Computed values

compound, symmetry, system, theory, result
Ti6NbAl5, P2/m, at 4 GPa, DFT-r2SCAN, maximum distance from Nb to its first-shell neighbors 2.949 Å; volume strain εV -2.983 %
Bi2O3, P-421c, +0.5% biaxial strain in the (001) plane, PET-OMAD-S (machine-learned potential), E(ε) − E(0) 0.155 meV per atom; ⟨σ∥⟩ (tension positive) 0.294 GPa
orthorhombic LiCa₅Hg₅Sn, Imm2, -, DFT-HSE06, average volume per atom 26 Å3/atom
orthorhombic SrPbPI, Pmm2, using the SrPbPBr cell parameters, DFT-HSE06, energy at which optical absorption first reaches 10 per micrometre 2.180 eV; R(589 nm) 28.15 %; refractive index at a wavelength of 589 nm 3.213; extinction coefficient at 589 nm 0.371; refractive index at a wavelength of 193 nm 1.300; extinction coefficient at 193 nm 1.643